First-principles data

When the point defect As_Hf in baddeleyite-type HfO2 (q = +1) is calculated with DFT-PBEsol, the interatomic distance r(As–O) to the 7th closest O atom is 2.87 Å and the spring constant along the line from arsenic to the 7th closest oxygen atom is -1.6 eV/Å².